{"formula": "zinc-blende GaAs", "case": "defect pair of substitutional tellurium on the arsenic site and antisite gallium on the arsenic sublattice (TeAs–GaAs), charge 0, spin 1/2, about Cs symmetry, nucleus: As with 4 Ga at 2.43 to 2.49 Å, 3.96 Å from the atom with the most spin, mean of 2 alike", "xc": "r2SCAN on HSE06 geometries", "quadrupole coupling constant e²qQ/h of ⁷⁵As [MHz]": -21.2, "Voronoi spin population of the atom [electrons]": 0.028}